According to PBEsol, tetragonal CaMnRhP₂ (space group I4̄m2) (+0.5% uniaxial strain along [100]) has a density of electronic states g(E) within roughly 0.2 eV on either side of the Fermi level of 0.430 states/eV per atom, an E(ε) − E(0) of 0.278 meV/atom and a uniaxial tensile stress (negative in compression) of 1.193 GPa.
According to r2SCAN+rVV10, orthorhombic YNiAl₂ (space group Cmcm) (remark: doubtful: the average over energy may be far from the value at the Fermi level itself, and can even change the other way) has a density of electronic states g(E) within roughly 0.2 eV on either side of the Fermi level of 0.403 states/eV per atom.
According to OFR2, triclinic AgSnF₆ (space group P1̄) (+3% biaxial strain in the (001) plane, other dimensions held) has a density of electronic states g(E) within roughly 0.2 eV on either side of the Fermi level of 0.599 states/eV per atom.
According to LDA (VWN), monoclinic AgAuS₂ (space group C2/m) (+1% uniaxial strain along [100]) has a density of electronic states g(E) within roughly 0.2 eV on either side of the Fermi level of 0.125 states/eV per atom.
At the r2SCAN level, B19′ NiTi (-2% uniaxial strain along [100]) shows a density of electronic states g(E) within roughly 0.2 eV on either side of the Fermi level of 0.497 states/eV per atom, an average band velocity magnitude at EF of 2.586 10⁵ m/s, an E(ε) − E(0) of 2.467 meV/atom and a uniaxial tensile stress (negative in compression) of -2.742 GPa.
At the r2SCAN level, ZrVSn (space group P4/nmm) (on the lattice of ZrTiSn) shows a density of electronic states g(E) within roughly 0.2 eV on either side of the Fermi level of 0.592 states/eV per atom, an intraband plasma frequency ωp (isotropic average) of 3.061 eV, a ħω_p,ab of 3.446 eV, an unscreened plasma frequency along c of 2.085 eV, a mean ρ0 × λ over crystal directions of 19.75 10⁻¹⁶ Ω m² and an in-plane ρ0 × λ (⊥ c) of 15.78 10⁻¹⁶ Ω m².
At the r2SCAN level, Ga2NSb (space group Pmc21) (at 8 GPa) shows a density of electronic states g(E) within roughly 0.2 eV on either side of the Fermi level of 0.162 states/eV per atom.
According to PBEsol, tetragonal Mg₄IrCu (space group I422) has a density of electronic states g(E) within roughly 0.2 eV on either side of the Fermi level of 0.227 states/eV per atom, an isotropic shear modulus μ (Hill approximation) of 39.10 GPa, a VRH Young's modulus of 99.30 GPa, a stiffness matrix element C11 of 105.5 GPa, a stiffness matrix element C12 of 67.13 GPa and a stiffness matrix element C13 of 41.55 GPa.
At the LDA level, tetragonal Mg₄LaAg (space group P4/mmm) (remark: doubtful) shows a density of electronic states g(E) within roughly 0.2 eV on either side of the Fermi level of 0.598 states/eV per atom.
According to TPSS, orthorhombic Ru₇Pt (space group Fmm2) has a density of electronic states g(E) within roughly 0.2 eV on either side of the Fermi level of 0.875 states/eV per atom.
According to r2SCAN, Mg2Pd3In (space group R-3m) has a density of electronic states g(E) within roughly 0.2 eV on either side of the Fermi level of 0.332 states/eV per atom.
According to r2SCAN, Ba4LiZn (space group P4/mmm) has a density of electronic states g(E) within roughly 0.2 eV on either side of the Fermi level of 1.176 states/eV per atom, an intraband plasma frequency ωp (isotropic average) of 2.434 eV, a ħω_p,ab of 2.571 eV, an unscreened plasma frequency along c of 2.135 eV, a mean ρ0 × λ over crystal directions of 28.91 10⁻¹⁶ Ω m² and an in-plane ρ0 × λ (⊥ c) of 24.63 10⁻¹⁶ Ω m².
According to v2-sregTM, PbSi3CGe3 (space group Amm2) (+0.75% biaxial strain in the (010) plane) has a density of electronic states g(E) within roughly 0.2 eV on either side of the Fermi level of 0.258 states/eV per atom.
According to N12, CdMgPtSb (space group F-43m) has a density of electronic states g(E) within roughly 0.2 eV on either side of the Fermi level of 0.540 states/eV per atom and an average band velocity magnitude at EF of 6.650 10⁵ m/s.
At the HSEsol level, tetragonal BaCuGaGe₂ (space group I4̄m2) (on the lattice of BaAgGaGe2) shows a density of electronic states g(E) within roughly 0.2 eV on either side of the Fermi level of 0.249 states/eV per atom.
According to HSE06, rhombohedral AuAlF₆ (space group R3̄) (on the lattice of CuAlF6) (remark: doubtful: a missing or small moment may come from starting with too little spin, or none) has a density of electronic states g(E) within roughly 0.2 eV on either side of the Fermi level of 1.098 states/eV per atom.
According to AM05, orthorhombic Sc₂SnN₃ (space group Immm) has a density of electronic states g(E) within roughly 0.2 eV on either side of the Fermi level of 0.252 states/eV per atom.
At the r2SCAN level, hexagonal TaInS₂ (space group P6̄m2) shows a density of electronic states g(E) within roughly 0.2 eV on either side of the Fermi level of 0.334 states/eV per atom, an average band velocity magnitude at EF of 5.329 10⁵ m/s, an intraband plasma frequency ωp (isotropic average) of 3.753 eV, a ħω_p,ab of 4.118 eV, an unscreened plasma frequency along c of 2.887 eV and a mean ρ0 × λ over crystal directions of 22.04 10⁻¹⁶ Ω m².
At the PBEsol level, CaLaNi2Si4 (space group Amm2) shows a density of electronic states g(E) within roughly 0.2 eV on either side of the Fermi level of 0.422 states/eV per atom, an isotropic shear modulus μ (Hill approximation) of 65.05 GPa, a VRH Young's modulus of 163.2 GPa, a ν_VRH of 0.254, a longitudinal sound speed in the polycrystalline material of 6.285 km s⁻¹ and a polycrystalline transverse sound velocity of 3.608 km s⁻¹.
According to LDA, tetragonal Mg₆LaHf (space group P4/mmm) has a density of electronic states g(E) within roughly 0.2 eV on either side of the Fermi level of 0.532 states/eV per atom.
At the LAK level, TiNbRu4Al2 (space group Pmm2) shows a density of electronic states g(E) within roughly 0.2 eV on either side of the Fermi level of 0.651 states/eV per atom.
At the TM level, 1T-vanadium ditelluride (+4.5% shear strain between [1-100] and [11-20]) shows a density of electronic states g(E) within roughly 0.2 eV on either side of the Fermi level of 0.547 states/eV per atom, an average band velocity magnitude at EF of 2.852 10⁵ m/s, a spin polarization around the Fermi energy of 61.07 % and a largest single-site spin moment (m_max) of 1.368 μB.
According to HSE06, CoAlSi (space group P21/m) (at 9 GPa) has a density of electronic states g(E) within roughly 0.2 eV on either side of the Fermi level of 0.344 states/eV per atom.
At the PBEsol level, orthorhombic HfNb₂C (space group Cmmm) shows a density of electronic states g(E) within roughly 0.2 eV on either side of the Fermi level of 0.535 states/eV per atom, an average band velocity magnitude at EF of 3.510 10⁵ m/s, an intraband plasma frequency ωp (isotropic average) of 3.978 eV and a mean ρ0 × λ over crystal directions of 14.64 10⁻¹⁶ Ω m².